formula & symmetry & functional & remark & energy of mixing ΔE$_{mix}$ (reference states: Cr$_{3}$Co$_{5}$ and Mo$_{3}$Co$_{5}$, both in space group Cmmm) [meV per atom] \\
\hline
Co$_{5}$Mo$_{2}$Cr & Cmmm & GGA-PBEsol & doubtful: the cell and its end members may not have kept one structure & -22.59 \\